At the r²SCAN level, Ta₂Nb₂Tc (No. 139) shows a total DOS at the Fermi energy calculated with SOC of 0.73 per eV per atom.